Computed values

tetragonal AgAuCdSiS4 (space group No. 82); DFT (r2SCAN) (remark: doubtful: the cell and its end members may not have kept one structure); ΔE_mix vs. I-42m Ag2CdSiS4 and I-42m Au2CdSiS4: -0.524 meV atom⁻¹